| compound | space group | system | theory | result |
|---|---|---|---|---|
| Sn4AuGd2 | P-4m2 | with the lattice vectors of Gd2AuBi4 | GGA-PBEsol | largest atomic spin magnetic moment 6.790 Bohr magnetons |
| GeSiO4 | Cmmm | - | DFT-LDA | static dielectric constant κ 11.5 |